{"formula": "rhombohedral Ga₆AlAs₇", "sg": "#160", "case": "+3% uniaxial strain along [1-100]", "xc": "DFT (PBEsol)", "strain averaged over the two transverse directions [%]": -0.663}
{"formula": "tetragonal ZnGeSi₂N₄", "sg": "#82", "case": "-1% uniaxial strain along [001]", "xc": "DFT (PBEsol)", "strain averaged over the two transverse directions [%]": 0.375}
{"formula": "zircon-type LuVO4", "sg": "I41/amd", "case": "+3% uniaxial strain along [001]", "xc": "DFT (PBE)", "strain averaged over the two transverse directions [%]": -0.880}
{"formula": "hexagonal V₃Fe₃Sn₂", "sg": "#187", "case": "+4.5% uniaxial strain along [0001]", "xc": "DFT (PBE)", "strain averaged over the two transverse directions [%]": -1.127}
{"formula": "trigonal HfTiN₂", "sg": "#156", "case": "+1% uniaxial strain along [1-100]", "xc": "DFT (PBEsol)", "strain averaged over the two transverse directions [%]": -0.244}
{"formula": "rhombohedral Ga₂CS", "sg": "#160", "case": "+2% uniaxial strain along [0001]", "xc": "DFT (PBE)", "strain averaged over the two transverse directions [%]": -0.180}
{"formula": "MgInAlO4", "sg": "R3m", "case": "+2.4% uniaxial strain along [0001]", "xc": "DFT (PBEsol)", "strain averaged over the two transverse directions [%]": -0.681}
{"formula": "Al2Te3", "sg": "P-3m1", "case": "-2.4% uniaxial strain along [11-20]", "xc": "PBE+D3(BJ)", "strain averaged over the two transverse directions [%]": 0.885}
{"formula": "rhombohedral In₅Sb₄As", "sg": "#160", "case": "-1.5% uniaxial strain along [0001]", "xc": "DFT (PBEsol)", "strain averaged over the two transverse directions [%]": 0.371}
{"formula": "14H-SiC", "sg": "P3m1", "case": "+1.6% uniaxial strain along [11-20]", "xc": "DFT (PBEsol)", "strain averaged over the two transverse directions [%]": -0.248}
{"formula": "ZrReSe4", "sg": "P-6m2", "case": "+0.8% uniaxial strain along [11-20]", "xc": "PBE+D3(BJ)", "strain averaged over the two transverse directions [%]": -0.359}
{"formula": "trigonal YSc₂N₃", "sg": "#164", "case": "-1% uniaxial strain along [0001]", "xc": "DFT (PBE)", "strain averaged over the two transverse directions [%]": 0.192}
{"formula": "trigonal Mg₃Zn₅O₈", "sg": "#156", "case": "+1% uniaxial strain along [1-100]", "xc": "DFT (PBEsol)", "strain averaged over the two transverse directions [%]": -0.371}
{"formula": "trigonal LiMg₂", "sg": "#164", "case": "+2.25% uniaxial strain along [11-20]", "xc": "DFT (PBEsol)", "strain averaged over the two transverse directions [%]": -0.958}
{"formula": "HfNb2N3", "sg": "I4/mmm", "case": "-1% uniaxial strain along [001]", "xc": "DFT (PBEsol)", "strain averaged over the two transverse directions [%]": 0.147}
{"formula": "rhombohedral Ti₇CN₆", "sg": "#166", "case": "-1.2% uniaxial strain along [1-100]", "xc": "DFT (r2SCAN)", "strain averaged over the two transverse directions [%]": 0.273}